DFT results

r2SCAN shifted to the HSE06 gap predicts that KLiCd3O4 (Cm, #8) has a n(589 nm) at 55° from the a axis of 2.24, a refractive index for 589 nm light polarised parallel to the b-axis of 2.33 and a principal refractive index at 589 nm (axis inclined 12° to c) of 2.34. r2SCAN+U shifted to the HSE06 gap gives BaYCr2O8 (C2, #5) a principal refractive index at 589 nm (axis inclined 10° to c) of 0.83, a refractive index for 589 nm light polarised parallel to the b-axis of 1.23 and an index of refraction at 589 nm approximately perpendicular to the bc-plane of 1.57.